Calculated properties

1. MgAg<sub>2</sub> in No. 227, in the MgCu<sub>2</sub> lattice: rVV10 (remark: without LO-TO splitting) highest phonon wavenumber at q = 0 (without LO–TO splitting) 452 cm⁻¹
2. ordered CdSe<sub>0.2</sub>Te<sub>0.8</sub> in No. 44: TPSS (remark: doubtful: it includes the strain energy of another functional's geometry) ΔH<sub>f</sub> -0.44 eV atom⁻¹